formula, symmetry, method, formation energy per atom [eV/atom], measured
U4Zn7Ga6, Im-3m, DFT-PBE, -0.06, -
KBa2Ag6, P6/mmm, DFT (r2SCAN), -0.16, -
TaNbO3F4, P21, r²SCAN+rVV10, -3.20, -
La3Pt3PbBi3, R3c, DFT (r2SCAN), -0.99, -
Sr3CdPb2, P-3m1, DFT-PBE, -0.49, -
RbAgNi2F6, R32, r²SCAN+U, -2.24, -
Cu6Zn3As4S12, R3, DFT (r2SCAN), -0.43, -
CrWF6, R3, r²SCAN+U, -2.67, -
ZrIrP, P63mc, DFT (r2SCAN), -1.14, -
BaLaCr2O6, P4/mmm, r²SCAN+U, -2.89, -
K3NaFeCl6, P-1, r²SCAN+U+rVV10, -1.86, -
NdRuSi3, I4mm, DFT-PBE, -0.68, -
Na2SiO3, Cmc21, DFT (r2SCAN), -2.56, formation enthalpy = -372.2 kcal/mol (298 K)
NiMnSe2, R3m, DFT (r2SCAN), -0.54, -
AgScSe2, R-3m, r²SCAN+rVV10, -1.25, -
PrZn3As3, P63/mmc, DFT-PBE, -0.54, -
KNaMnI4, I-4, DFT (r2SCAN), -1.20, -
Fe3Co4Ga, Im-3m, DFT-PBE, -0.12, -
RbY2SbS5, P3, r²SCAN+rVV10, -1.66, -
FeNiSi2, R3, DFT-PBE, -0.53, -
ferrite (Fe), -, DFT-PBE, 0.00, -
TlCr3Se5, C2/m, DFT (r2SCAN), -0.81, -
Cs3SbS4, I-43m, r²SCAN+rVV10, -1.08, -
Li2Mg3GeSi, R3m, hybrid DFT (HSE06), -0.29, -
Pd3Ga, I4/mmm, DFT-PBE, -0.46, -
Ca2LaTl, I-4, r²SCAN+rVV10, -0.31, -
Cs2TlSbI6, R-3, DFT (r2SCAN), -1.04, -
Co2TeO6, C2/m, r²SCAN+U+rVV10, -1.13, -
Li2SrSiO4, I-42m, DFT-PBE, -2.66, -
LaCrGe3, P63/mmc, DFT-PBE, -0.45, -
ordered AsSe0.5S0.5, Pc, rev-vdW-DF2, -0.08, -
SmAl2Sn2, P-3m1, DFT (r2SCAN), -0.28, -